DFT results

| Compound | System | Method | Remark | Outward relaxation of the Si atom [angstrom] |
|---|---|---|---|---|
| amorphous SiO2 with 1.4 free OH groups per square nanometre | top Si atom (originally bonded to 4 O) carrying 1 tfac (the surface has 1 H on its O atoms; tfac = trifluoroacetylacetonate), surface unit cell of 1.45 nm² | r2SCAN+rVV10 | one patch of a glass that a learned potential made; the site is in a strained three-membered ring; the surface is metastable, as it has a lower form | -0.22 |